First-principles data

Within r²SCAN, the (001) facet of tetragonal Nb6Ni16Ge3As4 [I4/mmm] (spin-unpolarized) is found to have a work function of 4.97 eV.
Within r²SCAN, the (11-20) surface of Ni3GaSb [P-6m2] (no spin) is found to have a work function of 4.74 eV.
The (102) surface of AgNiO2 [Pmmn] was studied in r²SCAN, where its work function equals 4.92 eV.
The (111) facet of orthorhombic ZrSn2 [Fddd] was studied in r²SCAN, where its work function equals 4.17 eV.
Within r2SCAN+rVV10, the (111) facet of cubic RaNbO3 [Pm-3m] is found to have a work function of 2.96 eV.
Within r²SCAN, the (001) surface of Ca3ErSc7ThO16 [P21] is found to have a work function of 2.24 eV.
Within r²SCAN, the (015) facet of orthorhombic TiCr2B4 [Immm] is found to have a work function of 4.62 eV.
The (001) surface of LaRu2Ge2 [I4/mmm] was studied in r²SCAN, where its work function equals 2.25 eV.
The (01-15) surface of Zr2WRe3 [R-3m] was studied in r²SCAN, where its work function equals 4.24 eV.
Within r2SCAN+rVV10, the (121) facet of tetragonal ordered Sn0.2Ge0.8 [I41/a] is found to have a work function of 4.86 eV.
The (-221) surface of Ti5N4 [P-1] was studied in r²SCAN, where its work function equals 3.05 eV.
The (112) surface of W5Si6 [I4/mmm] was studied in r²SCAN, where its work function equals 4.70 eV.
The (110) surface of LiCoGa2 [Fm-3m] was studied in r2SCAN+rVV10, where its work function equals 3.55 eV.
The (231) surface of HoErOsB6 [Pbam] was studied in LDA, where its work function equals 4.20 eV.
The (001) facet of orthorhombic Cs2Pt2In [Immm] was studied in r2SCAN+rVV10, where its work function equals 1.60 eV.
The (001) facet of tetragonal SrZrVGeO [P4/nmm] was studied in r²SCAN, where its work function equals 3.13 eV.